At the r2SCAN+rVV10 level, a Si atom (bonded to 3 O and C) of intact adsorbed SiMe(OMe)3 on bare Cu(111) surface (adsorbate coverage of 1.14 per nm²) shows a distance from Si to its nearest bonded O neighbour of 1.63 Å, a longest Si-O bond distance of 1.65 Å, a length of the Si–C bond of 1.84 Å and a Δz above the uppermost heavy atom of the adsorbate-free surface of 3.3 Å.